DFT results

AgAl2S4 in P-42m, no. 111 was studied in MACE-MPA-0 (machine-learned potential) (remark: without LO-TO splitting), where its ω_max(Γ) equals 413 1/cm.
Y2Ir6Al3B in P-6m2, no. 187 was studied in PBEsol, where its E_form equals -0.69 eV per atom.